First-principles data

compound & case & functional & remark & result \\
\hline
hydroxylated monoclinic HfO2(-111), with 2.3 terminal OH and 2.3 bridging OH per nm² & N atom (in C2H6HfN; bonded to 2 C and Hf) of the adsorbed product of the step O-H* + (O)2Hf(NMe2)2* → (O)3Hf(NMe2)* + HNMe2 (earlier: Hf(NMe2)4 binds at O-H and loses NMe2 as HNMe2, then the grafted group loses NMe2 as HNMe2 to another O-H), coverage 0.76 per nm² & r2SCAN ΔSCF on r2SCAN+rVV10 geometries & not checked against measurements; the product may have lower forms & core-level N 1s binding-energy shift (relative to N bonded to 2 C and Hf in gaseous Hf(NMe2)4) -0.49 eV; initial-state part of the N 1s shift (relative to N bonded to 2 C and Hf in gaseous Hf(NMe2)4) 0.25 eV; final-state (screening) part of the N 1s shift (relative to N bonded to 2 C and Hf in gaseous Hf(NMe2)4) -0.74 eV \\
clean RuAl(110) surface & N atom (in C4H11NSi; bonded to 2 C and Si, and to Al of the surface) of reacted SiH3(NEt2) (split into C4H11NSi (on Al and Ru) and 2 × H (on Ru)), coverage 1.00 per nm² & PBEsol ΔSCF on r2SCAN+rVV10 geometries & not checked against measurements; other products may be lower & core-level N 1s binding-energy shift (relative to N bonded to 2 C and Si in gaseous SiH3(NEt2), after adding the adsorbate-free surface's work function) -0.80 eV \\
Mo(110)-(2×1) with 0.5 ML of O in threefold hollow sites & N atom (bonded to H, N and C) of intact adsorbed benzotriazole, coverage 0.89 per nm² & PBEsol ΔSCF on r2SCAN+rVV10 geometries & not checked against measurements & core-level N 1s binding-energy shift (relative to N bonded to H, C and N in gaseous benzotriazole, after adding the adsorbate-free surface's work function) -1.24 eV \\
nitrided SiO2 on Si(001) & N atom (bonded to 3 Si at 1.71 to 1.83 Å; 3.4 Å from the defect's centre; 0.4 Å into the amorphous SiO2 from the interface) at a Si dangling bond (backed by three Si) (charge -1; 1.0 Å into the Si from the interface) in a stack & PBEsol ΔSCF on HSE06 geometries & atoms' shifts narrowly missed their lab check; one small model of the interface & core-level N 1s binding-energy shift (relative to the same atom without the defect) -0.48 eV; initial-state part of the N 1s shift (relative to the same atom without the defect) -0.47 eV; final-state (screening) part of the N 1s shift (relative to the same atom without the defect) -0.01 eV \\